formula  space group  system  theory  result
Sr3Sn2O7  I4/mmm, No. 139  119Sn Mössbauer spectrum  DFT (r2SCAN)  Sn isomer shift relative to CaSnO3 or SnO2 0.01 mm/s; electric quadrupole splitting at the tin nucleus 0.31 mm/s; EFG V_zz (Sn) -3.69 ×10²¹ V/m²; EFG asymmetry (Sn) 0.00
Sr2Mg4SnGe3  P-4m2  119Sn Mössbauer spectrum  DFT (r2SCAN)  Sn isomer shift relative to CaSnO3 or SnO2 2.17 mm/s; electric quadrupole splitting at the tin nucleus 2.02 mm/s; EFG V_zz (Sn) -24.4 ×10²¹ V/m²; EFG asymmetry (Sn) 0.00
Y6MnSn2  P-62m, No. 189  119Sn Mössbauer spectrum  DFT (r2SCAN)  Sn isomer shift relative to CaSnO3 or SnO2 1.76 mm/s; electric quadrupole splitting at the tin nucleus -0.40 mm/s; EFG V_zz (Sn) 4.77 ×10²¹ V/m²; EFG asymmetry (Sn) 0.00
CaMgSnAs2  Cmc21, No. 36  119Sn Mössbauer spectrum  r²SCAN+rVV10  Sn isomer shift relative to CaSnO3 or SnO2 2.73 mm/s; electric quadrupole splitting at the tin nucleus 1.26 mm/s; EFG V_zz (Sn) -15.1 ×10²¹ V/m²; EFG asymmetry (Sn) 0.20
ZrSn2O6  P-31m  119Sn Mössbauer spectrum  DFT (r2SCAN)  Sn isomer shift relative to CaSnO3 or SnO2 0.13 mm/s; electric quadrupole splitting at the tin nucleus -0.38 mm/s; EFG V_zz (Sn) 4.59 ×10²¹ V/m²; EFG asymmetry (Sn) 0.00
Ra3MnSn2O9  P-3m1  119Sn Mössbauer spectrum  DFT (r2SCAN)  Sn isomer shift relative to CaSnO3 or SnO2 0.15 mm/s; electric quadrupole splitting at the tin nucleus 0.02 mm/s; EFG V_zz (Sn) -0.25 ×10²¹ V/m²; EFG asymmetry (Sn) 0.01
BaCaSn  P4/nmm, No. 129  119Sn Mössbauer spectrum  DFT (r2SCAN)  Sn isomer shift relative to CaSnO3 or SnO2 1.83 mm/s; electric quadrupole splitting at the tin nucleus -0.25 mm/s; EFG V_zz (Sn) 3.07 ×10²¹ V/m²; EFG asymmetry (Sn) 0.00
TiSnSe4  C2/m  119Sn Mössbauer spectrum  r²SCAN+rVV10  Sn isomer shift relative to CaSnO3 or SnO2 1.52 mm/s; electric quadrupole splitting at the tin nucleus -0.42 mm/s; EFG V_zz (Sn) 4.99 ×10²¹ V/m²; EFG asymmetry (Sn) 0.33
ScRuSn  Cmcm, No. 63  119Sn Mössbauer spectrum  DFT (r2SCAN)  Sn isomer shift relative to CaSnO3 or SnO2 1.69 mm/s; electric quadrupole splitting at the tin nucleus 0.65 mm/s; EFG V_zz (Sn) -7.73 ×10²¹ V/m²; EFG asymmetry (Sn) 0.32
V9Ga2Sn  Pmmm, No. 47  119Sn Mössbauer spectrum  DFT (r2SCAN)  Sn isomer shift relative to CaSnO3 or SnO2 1.47 mm/s; electric quadrupole splitting at the tin nucleus -0.11 mm/s; EFG V_zz (Sn) 1.20 ×10²¹ V/m²; EFG asymmetry (Sn) 0.68
Cs3Ca2SnCl9  P-3m1, No. 164  119Sn Mössbauer spectrum  r²SCAN+rVV10  Sn isomer shift relative to CaSnO3 or SnO2 4.43 mm/s; electric quadrupole splitting at the tin nucleus 0.02 mm/s; EFG V_zz (Sn) -0.20 ×10²¹ V/m²; EFG asymmetry (Sn) 0.00
SrRh2InSn  P4/nmm, No. 129  119Sn Mössbauer spectrum  DFT (r2SCAN)  Sn isomer shift relative to CaSnO3 or SnO2 1.71 mm/s; electric quadrupole splitting at the tin nucleus 0.64 mm/s; EFG V_zz (Sn) -7.72 ×10²¹ V/m²; EFG asymmetry (Sn) 0.00
Ta6IrSn  Pm-3, No. 200  119Sn Mössbauer spectrum  DFT (r2SCAN)  Sn isomer shift relative to CaSnO3 or SnO2 1.31 mm/s; electric quadrupole splitting at the tin nucleus 0.00 mm/s
TiSnSb  Fddd, No. 70  119Sn Mössbauer spectrum  DFT (r2SCAN)  Sn isomer shift relative to CaSnO3 or SnO2 2.28 mm/s; electric quadrupole splitting at the tin nucleus 2.56 mm/s; EFG V_zz (Sn) -30.2 ×10²¹ V/m²; EFG asymmetry (Sn) 0.38
USnSe3  P21/m, No. 11  119Sn Mössbauer spectrum  r²SCAN+rVV10  Sn isomer shift relative to CaSnO3 or SnO2 3.57 mm/s; electric quadrupole splitting at the tin nucleus 0.71 mm/s; EFG V_zz (Sn) -8.55 ×10²¹ V/m²; EFG asymmetry (Sn) 0.11
La3PdSn3Ge2  P-62m, No. 189  119Sn Mössbauer spectrum  DFT (r2SCAN)  Sn isomer shift relative to CaSnO3 or SnO2 2.19 mm/s; electric quadrupole splitting at the tin nucleus 1.13 mm/s; EFG V_zz (Sn) -12.6 ×10²¹ V/m²; EFG asymmetry (Sn) 0.73